Simulation summary

Formula	Space group	Functional	Result
Ir6MnSc5	Immm	r²SCAN + spin-orbit coupling	m_orb(Mn) for M ∥ c 0.037 μB; orbital moment of Mn for a-axis magnetisation 0.035 μB
Al4Rh3Fe	P4/mmm	r²SCAN + spin-orbit coupling	m_orb(Fe) for M ∥ c 0.029 μB; orbital moment of Fe for a-axis magnetisation 0.037 μB
VCrS3	R-3	r²SCAN + spin-orbit coupling	Cr orbital moment for magnetization along [−0.57 1 0.33] -0.013 μB; V orbital moment for magnetization along [−0.57 1 0.33] -0.025 μB; Cr orbital moment for magnetization along [0.81 1 −0.17] -0.014 μB; V orbital moment for magnetization along [0.81 1 −0.17] -0.023 μB
CoRuIr6	P4/mmm	r²SCAN + spin-orbit coupling	orbital moment of Co for a-axis magnetisation 0.079 μB; orbital moment of Ru for a-axis magnetisation 0.020 μB; m_orb(Co) for M ∥ c 0.062 μB; m_orb(Ru) for M ∥ c 0.011 μB
AgPd6V	P4/mmm	r²SCAN + spin-orbit coupling	m_orb(V) for M ∥ c 0.022 μB; orbital moment of V for a-axis magnetisation 0.021 μB
BaTiIrO6	P312	r²SCAN + spin-orbit coupling	Ir orbital moment for magnetization along [−0.13 0 1] -0.027 μB; O orbital moment for magnetization along [−0.13 0 1] 0.015 μB; Ir orbital moment for magnetization along [1 0 0.10] -0.021 μB; O orbital moment for magnetization along [1 0 0.10] 0.011 μB
VMg3O4	P2/c	r²SCAN + spin-orbit coupling	V orbital moment for magnetization along [1 0 0.40] -0.021 μB
Co2SrAsP	I4mm	r²SCAN + spin-orbit coupling	m_orb(Co) for M ∥ c 0.013 μB
Ni2CoV3	P4/mmm	r²SCAN + spin-orbit coupling	m_orb(Co) for M ∥ c 0.047 μB; orbital moment of Co for a-axis magnetisation 0.037 μB
Fe5Mn	Cmmm	r²SCAN + spin-orbit coupling	orbital moment of Mn for a-axis magnetisation -0.002 μB; μ_orb of Mn (spins ∥ b) -0.003 μB
GaCr6As	R-3	r²SCAN + spin-orbit coupling	m_orb(Cr) for M ∥ c -0.008 μB; orbital moment of Cr for a-axis magnetisation -0.010 μB
Ni6FeAs	P4/mmm	r²SCAN + spin-orbit coupling	m_orb(Fe) for M ∥ c 0.051 μB; orbital moment of Fe for a-axis magnetisation 0.050 μB
BiCo6La12	Im-3	r²SCAN + spin-orbit coupling	μ_orb of Co (spins ∥ b) 0.040 μB; orbital moment of La for a-axis magnetisation -0.003 μB; orbital moment of Co for a-axis magnetisation 0.043 μB
PtNi15Co4	P4/mmm	r²SCAN + spin-orbit coupling	m_orb(Pt) for M ∥ c 0.103 μB; orbital moment of Pt for a-axis magnetisation 0.105 μB
Y2MnAl3	P63/mmc	r²SCAN + spin-orbit coupling	m_orb(Mn) for M ∥ c 0.006 μB; orbital moment of Mn for a-axis magnetisation 0.009 μB
Al4Co2Mn	R-3m	r²SCAN + spin-orbit coupling	m_orb(Mn) for M ∥ c 0.021 μB; orbital moment of Mn for a-axis magnetisation 0.018 μB
FeRh3Zn2	P4/mmm	r²SCAN + spin-orbit coupling	m_orb(Fe) for M ∥ c 0.059 μB; orbital moment of Fe for a-axis magnetisation 0.057 μB
PtCo2W	I-4m2	r²SCAN + spin-orbit coupling	m_orb(W) for M ∥ c 0.067 μB; m_orb(Pt) for M ∥ c -0.002 μB; orbital moment of W for a-axis magnetisation 0.008 μB; orbital moment of Pt for a-axis magnetisation 0.017 μB
CrVP2	P-3m1	r²SCAN + spin-orbit coupling	Cr orbital magnetic moment (spin quantization axis along [1 2 −3]) -0.012 μB; orbital moment of Cr for a-axis magnetisation -0.010 μB
Rh6Ti5Zr	Cmmm	r²SCAN + spin-orbit coupling	orbital moment of Zr for a-axis magnetisation -0.005 μB
PtMn2S6	C2/m	r²SCAN + spin-orbit coupling	μ_orb of Mn (spins ∥ b) 0.001 μB; Mn orbital moment for magnetization along [0.64 0 1] 0.007 μB
Al6Ga2Fe	P-62m	r²SCAN + spin-orbit coupling	m_orb(Fe) for M ∥ c 0.015 μB; Fe orbital magnetic moment (spin quantization axis along [210]) 0.020 μB
FeZrSbO6	P312	r²SCAN + spin-orbit coupling	m_orb(Fe) for M ∥ c 0.015 μB; Fe orbital magnetic moment (spin quantization axis along [1 −1 0]) 0.015 μB
Rh2CoMn	P4/mmm	r²SCAN + spin-orbit coupling	m_orb(Mn) for M ∥ c 0.019 μB; m_orb(Rh) for M ∥ c 0.064 μB; orbital moment of Mn for a-axis magnetisation 0.018 μB; orbital moment of Rh for a-axis magnetisation 0.058 μB